Calculations on the reaction O-SiMe(NMe2)2* + H2O → O-SiMe(NMe2)(OH)* + HNMe2 (co-reactant's ligand exchange; following O-H* + SiMe(NMe2)3 → O-SiMe(NMe2)2* + HNMe2; the grafted Si is bonded to one O of the surface) on α-cristobalite SiO2(101) with 4.9 single silanols per nm² (1.63 nm² cell) with r2SCAN+rVV10 (remark: not checked against measurements; includes a rearrangement after desorption; the by-product is still bonded) yield a ΔE for desorption of the volatile product of -0.26 eV. With ωB97M-V//r2SCAN+rVV10, we obtain for the reaction H* + H* → H2(g) (recombinative desorption) at two bonded surface atoms (In-H and As-H) on otherwise unpassivated GaAs(110) surface (surface cell area 1.35 nm²) (remark: not checked against measurements) an energy change of reaction, final state = separated products of 0.09 eV, a reaction energy, final state = products on the surface before desorption of -0.03 eV and an energy cost of desorbing the gaseous product from the surface of 0.12 eV. With RPBE//r2SCAN+rVV10, we obtain for the removal of one surface atom as H2O(g) on OH-terminated amorphous Ta2O5 (restructured, HCl uptake of 0.8 molecules nm⁻²) (surface unit cell of 1.27 nm²) (remark: not checked against measurements; an upper bound; one patch of a glass that a learned potential made; the starting surface has a lower form) a ΔE_removal at the most favorable site found, with any ligands drawn from the surface of 0.71 eV. With r²SCAN, we obtain for an In atom (bonded to 6 O; 3.68 Å from the defect) at interstitial H (charge -1; as a hydroxyl; nearest metals Ga at 2.3 Å, Zn at 2.6 Å, In at 2.7 Å, Ga at 2.8 Å and In at 2.8 Å) in a-InGaZnO (In:Ga:Zn = 3:1:2) (remark: such values missed their lab check, which had only other elements; a learned potential made the glass; it may ionize in a larger cell; metals trap two of the electrons, and in HSE06 such forms are almost never as stable as charge +1; the sign means little, as η is near 1) a ¹¹⁵In NQCC (C_Q) of -175 MHz and a η_Q of 1. Calculations on Mn on the Zr site (Mn_Zr) in monoclinic ZrO2 (charge -2, spin 5/2, about C1 symmetry, nucleus: Zr with 7 O at 1.97 to 2.33 Å, 3.85 Å from the atom with the most spin) with HSE06 (remark: hardly checked against measurements for such a metal; the isotropic part is numerically unsure by about 3 MHz; the isotropic part lacks core polarization) yield a ⁹¹Zr hyperfine interaction tensor eigenvalue closest to zero of -0.93 MHz, an intermediate-magnitude principal value of the ⁹¹Zr hyperfine tensor of -0.97 MHz and a largest-magnitude principal value of the ⁹¹Zr hyperfine tensor of -1.50 MHz. With r2SCAN+rVV10, we obtain for the reaction Ge-S + NH3 → Ge-NH2 + H-S of one molecule with one Ge-S bond in GeS2 (amorphous) (one scissile bond of 2.15 Å selected for a low-lying transition state, with 3 S around the target Ge and 2 Ge around the leaving S, whose other bond is at 105° to it) (remark: a learned potential made the glass; other bonds change too; includes a settling of the glass itself) a ΔZPE of reaction (vs. free molecule + bare glass) of -0.02 eV. Calculations on interstitial F in 4H-SiC (space group P63mc) (4H polytype, charge +1, no free-carrier scattering, 1e20 defects/cm³, averaged over directions) with PBEsol (partly with r2SCAN force constants) + T-matrix and Boltzmann transport (remark: the same calculation in r2SCAN missed its lab check on dopants that give free carriers; the defect's scattering is probably a little low; rough, as an atom is too loosely held to be harmonic) yield a phonon thermal conductivity at 300 K with mean free paths limited to 20 nm by boundary scattering of 26.5 W m-1 K-1, a phonon thermal conductivity at 300 K with mean free paths limited to 100 nm by boundary scattering of 61.8 W m-1 K-1 and a phonon thermal conductivity at 300 K with mean free paths limited to 1000 nm by boundary scattering of 126 W m-1 K-1. With B3LYP-D4/C-PCM, we obtain for the fourth intermediate in the aqueous cleavage of the Si-N bond of Si(NH2)2(OH)-N(SiH3)2 (a cluster model of silicon nitride) by HF with HCl (3 further explicit waters, etchant at 1 mol/L, its parts already together, associative path; at this point: adduct) a Si–N distance to the leaving group of 1.821 Å, an interatomic distance between Si and F in the new bond of 1.747 Å and an entering group–reaction centre–leaving group bond angle of 91 °. With ωB97M-V/SMD//B3LYP-D4 with no outer waters, we obtain for the aqueous conversion of [Zr(H3SiO4)2(OH)3(H2O)]⁻ (distorted octahedral, singlet, ligand bound by 2 O, protonated at O ×6) to [Zr(H3SiO4)2(OH)3(H2O)]⁻ (octahedral, singlet, ligand bound by 2 O, protonated at O ×6) (ligand, in any protonation state: silicate) (remark: not checked against measurements) a standard Gibbs energy difference (products − reactants) at 25 °C of -7.5 kJ mol⁻¹. With RPBE//rev-vdW-DF2, we obtain for Si3H8 adsorbed on Si-terminated PtSi(011) (axes b < a < c) precovered with 3.8 CH3 per nm² (1.58 nm² surface supercell) (remark: the same calculation in rev-vdW-DF2 missed its lab check on clean surfaces) an E_ads (negative if bound) of 0.33 eV and an E_ads − E_ads(clean surface), positive if weaker of 0.03 eV. Calculations on the reaction GeH4(g) → GeH3* + H* (dissociative adsorption; GeH3 goes to the Al atom and H to the As atom) at two bonded surface atoms (bare Al and bare As) on pristine AlAs(110) (1.36 nm² surface cell) with HSE06-D3(BJ)//r2SCAN+rVV10 (remark: r2SCAN+rVV10 missed its lab check on barriers) yield a reaction barrier with respect to the adsorbed initial state of 1.11 eV, an E(TS) − E(separated reactants) of 0.55 eV and an energy barrier in the reverse direction of 0.72 eV. With r²SCAN, we obtain for an O atom (bonded to 2 Ga and 2 Zn; 3.78 Å from the defect) at an O vacancy with one H 2.5 Å away (charge -1; as H on metal; the missing O was bonded to 2 In and 2 Zn; the metals nearest to the vacant site are In at 1.7 Å, Zn at 1.8 Å, In at 2.1 Å, Zn at 2.3 Å and Ga at 3.4 Å) in amorphous InGaZnO4 of low density (5.24 g/cm³) (remark: not checked against measurements; a learned potential made the glass; it may ionize in a larger cell; metals trap two of the electrons, and in HSE06 such forms are almost never as stable as charge +1; without the cell's charged background, about 0.2 eV higher per unit of positive charge; with the core hole its sign may differ) an O 1s binding energy shift without final-state effects, relative to the O average in the defect-free film of 0.57 eV and an initial-state O 1s core-level binding energy shift relative to the same atom in the defect-free structure of -0.13 eV. Calculations on La on the Hf site paired with Ti on the Hf site (La_Hf–Ti_Hf) in HfZrO4 (space group Pc) (polar orthorhombic phase, alternating Hf/Zr (001) layers, charge state 0, S = 1/2, approximately C1 symmetry) with r2SCAN on HSE06 geometries (remark: a lower, rearranged state exists) yield a total spin-up minus spin-down population of the Hf atoms of -0.01 electrons, a total spin-up minus spin-down population of the La atoms of 0.01 electrons, a total spin-up minus spin-down population of the O atoms of 1.05 electrons, a total spin-up minus spin-down population of the Ti atoms of -0.03 electrons and a total spin-up minus spin-down population of the Zr atoms of -0.01 electrons. Calculations on the aqueous cleavage of the Si-O bond of Si(C(CH3)3)(CH3)2-OSiH3 (a cluster model of a silylated oxide or low-k film) by water (helped by H3PO4) (1 M etchant, +3 explicit H2O, direct reaction, no adduct formed) with ωB97M-V/SMD//B3LYP-D4 (remark: this method missed its lab check; the change with temperature is unreliable) yield a maximum Gibbs energy rise from the reactants or any minimum to a later transition state at 80 °C of 130.4 kJ mol⁻¹, a log10(k_Eyring/s⁻¹) per bond at 80 °C with 1 mol/L etchant of -6.4, a maximum Gibbs energy rise from the reactants or any minimum to a later transition state at 160 °C of 146.6 kJ mol⁻¹ and a log10(k_Eyring/s⁻¹) per bond at 160 °C with 1 mol/L etchant of -4.7. Calculations on H absorbed interstitially just under the (111) surface of Mo (5 H adatoms per cell (9.7 nm⁻²), the most weakly bound one moved to its preferred subsurface site no deeper than 2.15 Å while the rest remain adsorbed) with RPBE on rescaled rev-vdW-DF2 geometries (remark: the same calculation in rev-vdW-DF2 missed its lab check on pure metals) yield an energy relative to adsorbed H of 0.92 eV. Calculations on Sc diffusion via vacancies in cubic Ag (space group Fm-3m) (occupying the Ag lattice site, associated with a missing Ag atom) with PBEsol on r2SCAN geometries (remark: the same calculation in r2SCAN missed its lab check on differences between solutes) yield an activation energy for diffusion including vacancy formation, thermal equilibrium vacancies of 1.74 eV and an E_a for diffusion at constant c_v of 0.75 eV. Calculations on CH3N(CH3)CH2CHNCH adsorbate on NiAl(100), Al-terminated with r2SCAN+rVV10//rev-vdW-DF2 (remark: the same calculation in rev-vdW-DF2 missed its lab check) yield a formation energy taking CH4(g), NH3(g) and H2(g) as reference states of 4.16 eV. With harmonic transition-state theory on RPBE//rev-vdW-DF2, we obtain for the reaction Al(N(CH3)2)2(Me-amd)* → Al(N(CH3)2)(Me-amd)* + N(CH3)2* on Al/Cu-terminated θ-CuAl2(101) (Me-amd: N,N'-dimethylacetamidinate) a 200 °C forward rate constant, log10(k/s⁻¹) of 12.1, a 300 °C forward rate constant, log10(k/s⁻¹) of 12.8, a 400 °C forward rate constant, log10(k/s⁻¹) of 13.1, a 300 °C reverse rate constant per site at unit coverages, log10(k/s⁻¹) of 2.7 and a log10 of the reactive uptake coefficient per gas-surface collision at T = 300 °C of -9.6. With r2SCAN+rVV10//rev-vdW-DF2, we obtain for CHC(C)O adsorbed on the Ir(100) surface (remark: the same calculation in rev-vdW-DF2 missed its lab check) a formation energy taking CH4(g), H2O(g) and H2(g) as reference states of 3.90 eV. With r2SCAN with semicore states, we obtain for a Ga atom (bonded to 4 O at 1.80 to 1.90 Å) (the lower in coupling of 2 such) in amorphous indium gallium oxide with an atomic In:Ga ratio of 2:1 (pristine structure from quench run 4) (remark: such values missed their lab check; a learned potential made the glass) a quadrupole interaction constant C_Q of the ⁷¹Ga nucleus of -20.2 MHz. Calculations on interstitial oxygen near the 4H-SiC(11-20)/SiO2 interface (d = 0.0 Å from interface 1 into a-SiO2, bonding: 3 Si (q = +2), 2 Si (q = -2)) with r²SCAN (remark: one site in one model; a metastable level in HSE06; the defect moves or rebonds away from this site; the same calculation in HSE06 missed its lab check) yield a Fermi level above the 4H-SiC VBM at which charge states -1 and -2 have equal formation energy of 1.56 eV. Calculations on the reaction Al(CH3)2Cl* → Al(CH3)2* + Cl* on Al/Rh-terminated RhAl(110) precovered with 3.0 PF3 per nm² (1.01 nm² cell) with harmonic transition-state theory on rev-vdW-DF2 (remark: this method missed its lab check on clean surfaces' barriers; the saddle has no imaginary mode on a rigid slab; may be too fast, as any rise to the separated fragments isn't counted) yield a 200 °C forward rate constant, log10(k/s⁻¹) of 10.4, a 300 °C forward rate constant, log10(k/s⁻¹) of 10.8, a 400 °C forward rate constant, log10(k/s⁻¹) of 11.1 and a decadic logarithm of the reactive sticking coefficient at 300 °C in the absence of blocking by the layer of 0.0. Calculations on C on the S site paired with the S vacancy (C_S–V_S) in 2H-WS2 (2H polytype, at the measured lattice, charge -1, Cs but nearly C3v symmetry, local vibrational mode: the 3rd highest of 3) with PBEsol yield a harmonic frequency of 548 cm^-1. With LDA on r2SCAN+rVV10 geometries, we obtain for a free-standing (10-10) film of 6 cation layers cut from wurtzite (P63mc) AlN (3×2 cell, bare, doped with 1 Sc for Al per 92 Å² cell, dopants in the second cation layer) (remark: the same calculation in r2SCAN+rVV10 missed its lab check) an E_seg (vs. film center, < 0 favorable) of -0.109 eV per Sc.